## a-InGaZnO (In:Ga:Zn = 10:1:1), In atom (bonded to 5 O; to 6 O without the defect; 3.95 Å from the defect) at interstitial H (charge +1; as a hydroxyl; nearest metals Ga at 2.4 Å, In at 2.6 Å, In at 2.8 Å, In at 2.9 Å and Zn at 3.2 Å)
r2SCAN results
remark: such values missed their lab check, which had only other elements; a learned potential made the glass; includes a lasting rearrangement of the glass
quadrupole coupling C_Q of ¹¹⁵In: 156 MHz
field-gradient asymmetry η: 0.82

## a-InGaZnO (In:Ga:Zn = 2:1:2), In atom (bonded to 6 O at 2.10 to 2.33 Å), defect-free, quenched sample 6
LAK on r2SCAN geometries results
remark: such values missed their lab check, which had only other elements; a learned potential made the glass
quadrupole coupling C_Q of ¹¹⁵In: 213 MHz

## amorphous In-Ga-O with In:Ga = 1:2, In atom (bonded to 6 O; to 5 O without the defect; 3.70 Å from the defect) at an O vacancy holding one H (charge -1; as H on metal; the missing O was bonded to 3 Ga; nearest metals Ga at 1.6 Å, Ga at 2.1 Å, Ga at 2.9 Å, In at 3.1 Å and In at 3.4 Å)
r2SCAN results
remark: such values missed their lab check, which had only other elements; a learned potential made the glass; metals trap two of the electrons, and in HSE06 such forms are almost never as stable as charge +1; includes a lasting rearrangement of the glass
quadrupole coupling C_Q of ¹¹⁵In: -253 MHz
field-gradient asymmetry η: 0.37

## amorphous In-Zn oxide (In:Zn = 2:1), In atom (bonded to 6 O at 2.08 to 2.41 Å) (the lower in coupling of 2 such), defect-free, quenched sample 7
r2SCAN with semicore states results
remark: such values missed their lab check, which had only other elements; a learned potential made the glass
quadrupole coupling C_Q of ¹¹⁵In: -350 MHz

## amorphous In-Ga oxide (In:Ga = 2:1), In atom (bonded to 6 O; 3.18 Å from the defect) at interstitial H (charge +1; as a hydroxyl; nearest metals In at 2.3 Å, Ga at 2.4 Å, Ga at 2.7 Å, In at 3.0 Å and In at 3.2 Å)
HSE06 on r2SCAN geometries results
remark: such values missed their lab check, which had only other elements; a learned potential made the glass
quadrupole coupling C_Q of ¹¹⁵In: 224 MHz

## a-InGaZnO (In:Ga:Zn = 5:1:3), In atom (bonded to 6 O at 2.11 to 2.51 Å), defect-free, quenched sample 6
LAK on r2SCAN geometries results
remark: such values missed their lab check, which had only other elements; a learned potential made the glass; the sign means little, as η is near 1
quadrupole coupling C_Q of ¹¹⁵In: -196 MHz

## amorphous In-Zn-O with In:Zn = 5:1, In atom (bonded to 5 O; 3.64 Å from the defect) at an O vacancy holding one H (charge -1; as H on metal; the missing O was bonded to 3 In; nearest metals In at 1.8 Å, In at 2.1 Å, In at 2.4 Å, In at 3.4 Å and In at 3.6 Å)
HSE06 on r2SCAN geometries results
remark: such values missed their lab check, which had only other elements; a learned potential made the glass; it may ionize in a larger cell; metals trap two of the electrons, and in HSE06 such forms are almost never as stable as charge +1; the sign means little, as η is near 1
quadrupole coupling C_Q of ¹¹⁵In: -160 MHz

## amorphous In-Zn oxide (In:Zn = 1:2), In atom (bonded to 6 O; 2.62 Å from the defect) at two interstitial H from a split H2 (charge 0; as one H on metal and a hydroxyl; the metals nearest to either H are Zn at 1.6 Å, Zn at 2.4 Å, Zn at 2.4 Å, Zn at 2.5 Å and In at 2.6 Å)
LAK on r2SCAN geometries results
remark: such values missed their lab check, which had only other elements; a learned potential made the glass; the sign means little, as η is near 1
quadrupole coupling C_Q of ¹¹⁵In: 115 MHz

## amorphous In-Ga-O with In:Ga = 1:1, In atom (with a share of the trapped electrons; neighbours O at 2.09, 2.22, 2.24 and 2.27 Å; nearest metal Ga at 2.66 Å; 2.82 Å from the defect) at an O vacancy holding one H (charge -1; as H on metal; the missing O was bonded to 1 In and 2 Ga; nearest metals Ga at 2.0 Å, Ga at 2.2 Å, In at 2.3 Å, In at 2.8 Å and In at 3.5 Å)
r2SCAN results
remark: such values missed their lab check, which had only other elements; a learned potential made the glass; metals trap two of the electrons, and in HSE06 such forms are almost never as stable as charge +1; includes a lasting rearrangement of the glass
quadrupole coupling C_Q of ¹¹⁵In: -211 MHz
field-gradient asymmetry η: 0.26

## amorphous In-Ga-Zn oxide (In:Ga:Zn = 2:3:1), In atom (bonded to 4 O; to 5 O without the defect; 2.62 Å from the defect) at an O vacancy holding two H (charge +2; as one H on metal and a hydroxyl; the missing O was bonded to 1 In and 2 Ga; nearest metals Ga at 1.8 Å, In at 2.2 Å, Ga at 2.5 Å, Ga at 3.4 Å and Ga at 3.8 Å)
HSE06 on r2SCAN geometries results
remark: such values missed their lab check, which had only other elements; a learned potential made the glass
quadrupole coupling C_Q of ¹¹⁵In: 465 MHz

## amorphous In-Ga-Zn oxide (In:Ga:Zn = 1:2:1), In atom (bonded to 6 O at 2.10 to 2.39 Å), defect-free, quenched sample 8
r2SCAN with semicore states results
remark: such values missed their lab check, which had only other elements; a learned potential made the glass
quadrupole coupling C_Q of ¹¹⁵In: -127 MHz

## amorphous In-Ga-O with In:Ga = 1:5, In atom (bonded to 5 O at 2.09 to 2.20 Å), defect-free, quenched sample 8
LAK on r2SCAN geometries results
remark: such values missed their lab check, which had only other elements; a learned potential made the glass; the sign means little, as η is near 1
quadrupole coupling C_Q of ¹¹⁵In: 242 MHz